At the DFT (r2SCAN) level, the double perovskite Ca2GaNbO6(010) surface shows a surface energy of 1.26 J/m2.
According to r²SCAN+rVV10, the titanium(IV) nitride(100) surface (Pm-3m) has a surface energy of 1.22 J/m2.
According to DFT (r2SCAN), the (120) surface of Y6Ni3Rh3Bi4Sb2 (Pmm2) (no spin) has a surface energy of 1.17 J/m2.
At the DFT (r2SCAN) level, the (100) surface plane of gallium aluminum oxide (Ga3AlO6) (P21/m) shows a surface energy of 0.64 J/m2.
At the DFT (r2SCAN) level, the (100) surface plane of W8MnAl intermetallic (Cmmm) shows a surface energy of 2.45 J/m2.
According to DFT (r2SCAN), the (001) surface of TiNb3Re2B4 (Amm2) has a surface energy of 3.55 J/m2.
At the r²SCAN+rVV10 level, the K2AgSbS3(201) surface (P213) (remark: perhaps lowered by a distortion) shows a surface energy of 0.41 J/m2.
At the DFT (r2SCAN) level, the (10-11) surface of BeAl2C2 (P63/mmc) shows a surface energy of 1.78 J/m2.